Calculated properties

Ga7AlP4As4 [R3m], neutral As vacancy (site 1 of 4), 48-atom cell by HSE06 hybrid DFT => calculated energy of the lowest unoccupied state relative to the highest occupied state 0.000 eV
Ga3As2Sb [R3], neutral Ga vacancy (site 1 of 4), 24-atom cell by HSE06 hybrid DFT (remark: doubtful: the moment doesn't fit the electron count, so bands are partly filled on this k-mesh) => calculated energy of the lowest unoccupied state relative to the highest occupied state 0.000 eV, cell spin magnetic moment 0.750 Bohr magnetons, maximum spin magnetic moment on a single atom 0.111 Bohr magnetons
HfPtSi [#62], Ge substituting for Si (Ge_Si), 1 in 8 by r²SCAN+SOC => calculated energy of the lowest unoccupied state relative to the highest occupied state 0.000 eV
Cu2HgSnTe4 [#121], Pd substituting for Cu (Pd_Cu), 1 in 8 by PBEsol+U => calculated energy of the lowest unoccupied state relative to the highest occupied state 0.000 eV
Bi8Se3 [C2/m], P substituting for Se (6-fold site), 1 in 9 by HSE06+D3(BJ) => calculated energy of the lowest unoccupied state relative to the highest occupied state 0.000 eV
Pb3SnSe4 [#139], neutral Se vacancy (V_Se) (next to 5 Pb and 1 Sn), 32-atom cell by r2SCAN meta-GGA => calculated energy of the lowest unoccupied state relative to the highest occupied state 0.000 eV
double perovskite Sr2AlNbO6, Ru substituting for Nb (Ru_Nb), 1 in 4 by HSE06 hybrid DFT => calculated energy of the lowest unoccupied state relative to the highest occupied state 2.685 eV, cell spin magnetic moment 3 Bohr magnetons, maximum spin magnetic moment on a single atom 2.081 Bohr magnetons
NiN2S2 [#12], neutral Ni vacancy (V_Ni), 35-atom cell by r²SCAN+rVV10 => calculated energy of the lowest unoccupied state relative to the highest occupied state 0.106 eV
ordered Sn0.8Ge0.2S0.8Se0.2 [#8], neutral S vacancy (V_S) (site 2 of 4), 30-atom cell by HISS => calculated energy of the lowest unoccupied state relative to the highest occupied state 0.000 eV
wolframite InTaO4 [#13], Mo substituting for Ta (Mo_Ta), 1 in 4 by DD-r²SCANH => calculated energy of the lowest unoccupied state relative to the highest occupied state 2.577 eV, cell spin magnetic moment 1 Bohr magnetons, maximum spin magnetic moment on a single atom 0.836 Bohr magnetons
Ba2LaTaO6 [#148], Cs substituting for Ba (Cs_Ba), 12.5% Cs by PBE0 => calculated energy of the lowest unoccupied state relative to the highest occupied state 0.000 eV, cell spin magnetic moment 1 Bohr magnetons, maximum spin magnetic moment on a single atom 0.112 Bohr magnetons
ZnIr2Te4 [#141], In substituting for Zn (In_Zn), 1 in 4 by DFT (PBEsol) => calculated energy of the lowest unoccupied state relative to the highest occupied state 0.000 eV
ordered InP0.75As0.25 [#25], Sn substituting for As (Sn_As), 1 in 4 by DFT-LDA => calculated energy of the lowest unoccupied state relative to the highest occupied state 0.000 eV
Be2Cu4Sn2PS7 [Ima2], middle pair by r2SCAN meta-GGA => calculated energy of the lowest unoccupied state relative to the highest occupied state 0.000 eV
Pb2CdSTe2 [#164], neutral Pb-on-Te antisite defect (Pb_Te), 24-atom cell by TPSS => calculated energy of the lowest unoccupied state relative to the highest occupied state 0.000 eV
TlHgInCl6 [#149], neutral In interstitial (In_i), 27-atom cell by DD-RSH-CAM => calculated energy of the lowest unoccupied state relative to the highest occupied state 1.879 eV, cell spin magnetic moment 1 Bohr magnetons, maximum spin magnetic moment on a single atom 0.405 Bohr magnetons